1. α-Al2O3 in No. 167, Si_{Al}–Cl_{O} pair, charge +1, spin 1/2, about C1 symmetry, nucleus: O with 1 Si at 1.72 Å and 3 Al at 1.89 to 2.15 Å, 1.72 Å from the atom with the most spin: hybrid DFT (HSE06) (remark: this charge is never the stable one) principal ¹⁷O hyperfine value (smallest in size) -59.6 MHz, principal ¹⁷O hyperfine value (middle in size) -59.9 MHz, principal ¹⁷O hyperfine value (largest in size) -80.7 MHz, core-polarization part of the isotropic ¹⁷O hyperfine coupling 4.19 MHz
2. HfO2 in No. 29, Zr_{Hf}–Si_{Hf} pair, charge -1, spin 1/2, about C1 symmetry, nucleus: O with 1 Zr at 2.08 Å and 2 Hf at 2.08 to 2.19 Å, 2.56 Å from the atom with the most spin: hybrid DFT (HSE06) (remark: the electron may be partly the host's own) principal ¹⁷O hyperfine value (smallest in size) -21.6 MHz, principal ¹⁷O hyperfine value (middle in size) -21.6 MHz, principal ¹⁷O hyperfine value (largest in size) -31.9 MHz, core-polarization part of the isotropic ¹⁷O hyperfine coupling 2.13 MHz